Computed values

Al in Fm-3m, cubic, decohesion at a (111) layer of palladium atoms substituting for aluminum, 3.63 Pd atoms/nm² (1 per 4 primitive surface cells), charge-neutral supercell, cleaved between atomic layers 2.30 Å apart
functional: RPBE on rescaled r²SCAN geometries
remark: not checked against measurements
relaxed work of separation W_sep (both surfaces combined): 1.469 J/m²